One impact of a neutral 25 eV Ar atom on surface obtained by adding 10.2 Cl atoms per nm² to pristine Si(100) with tilted dimers in p(2×2) order (perpendicular impact on a slab at 0 K, lateral offsets of 1.95 Å from Cl lying 1.1 Å below the uppermost host atom and 1.75 Å from Si lying 4.3 Å below it, depth negative above that atom) was studied in r²SCAN molecular dynamics (remark: one trajectory, not a mean), where its gain in potential energy (at 452.4 fs) equals 10.35 eV and its gain in potential energy (at 494.4 fs) equals 9.21 eV.

Within r²SCAN molecular dynamics, one impact of a neutral 75 eV Ar atom on bare monoclinic HfO2(-111) (incident along the normal, aimed at a point 0.1 Å from the highest Hf atom, on a line that passes 1.69 Å from O at the top and 0.10 Å from Hf 0.9 Å below the top, slab at 0 K, depths below the host's highest atom, negative above it) (remark: the pseudopotentials make the closest collision's repulsion too high; one trajectory, not a mean) is found to have a gain in potential energy (at 20.8 fs) of 48.07 eV, a gain in potential energy (at 27.3 fs) of 4.75 eV, a gain in potential energy (at 32.6 fs) of 6.39 eV, a gain in potential energy (at 37.8 fs) of 8.51 eV, a gain in potential energy (at 43 fs) of 10.64 eV and a gain in potential energy (at 84.2 fs) of 25.45 eV.

Within r²SCAN molecular dynamics, one impact of a neutral 8 eV He atom on bare W(100) (incident along the normal, on a line that passes 1.21 Å from W at the top and 1.58 Å from W at the top, slab at 0 K, depths below the host's highest atom, negative above it) (remark: one trajectory, not a mean) is found to have a gain in potential energy (at 24.3 fs) of 4.12 eV, a gain in potential energy (at 28.8 fs) of 1.63 eV, a gain in potential energy (at 32.7 fs) of 0.79 eV, a gain in potential energy (at 36.3 fs) of 0.40 eV, a gain in potential energy (at 43.4 fs) of 0.22 eV and a gain in potential energy (at 47 fs) of 0.24 eV.